DFT results

formula; system; method; remark; electronic density of states near the Fermi level (within about 0.4 eV) [states/eV per atom]
HfFe6Ge6-type LuMn6Sn6; nonmagnetic calculation; DFT (PBEsol); doubtful; 1.679